DFT results

When the (010) face of Al₃Fe₃Mn₂ (Immm) (t_film = 7.9 Å) is calculated with PBEsol (remark: doubtful), the E_surf is 2.6 J m-2.
We ran HSE12 on the (101) face of Nb₄SiZn (P4/mcc) (t_film = 7.8 Å) (remark: doubtful: it includes the strain energy of another functional's geometry) and found that its E_surf is 2.5 J m-2.
We ran r²SCAN on the (001) face of Al₆Co₃Ni₂Rh (C2/m) (t_film = 6.1 Å) (remark: doubtful) and found that its E_surf is 2.1 J m-2.
We ran r²SCAN on the (100) face of zircon-type CrEuO₄ (t_film = 7.3 Å) and found that its E_surf is 0.5 J m-2.
When the (110) face of AlCoTi (Cmcm) (t_film = 10.9 Å) is calculated with optB86b-vdW (remark: doubtful: it includes the strain energy of another functional's geometry), the E_surf is 2.5 J m-2.
We ran WC on the (001) face of NbSi (P2₁3) (t_film = 7.5 Å) (remark: doubtful: it includes the strain energy of another functional's geometry) and found that its E_surf is 2.1 J m-2.
We ran r2SCAN+D3(BJ)-ATM on the (100) surface of PdGaAl (I4mm) (8.3 Å film) and found that its E_surf is 1.3 J m-2.
We ran HSE12 on the (10-10) face of IrLi₂Si₃ (P6₃/mmc) (t_film = 8.6 Å) (remark: doubtful: it includes the strain energy of another functional's geometry) and found that its E_surf is 1.0 J m-2.
We ran HSE06 on the (100) face of Ge₂RhYZn (I-4m2) (t_film = 8.0 Å) (remark: doubtful: it includes the strain energy of another functional's geometry) and found that its E_surf is 1.4 J m-2.
When the (0001) surface of IrZn2Ge (P63/mmc) (16.4 Å film) is calculated with r2SCAN+rVV10 (remark: doubtful: it includes the strain energy of another functional's geometry), the E_surf is 1.4 J m-2.
When the (100) face of Sn₂Ta (Fddd) (t_film = 4.2 Å) is calculated with r²SCAN, the E_surf is 1.4 J m-2.
When the (11-20) surface of GdCd2 (P6/mmm) (4.9 Å film) is calculated with PBEsol, the E_surf is 1.0 J m-2.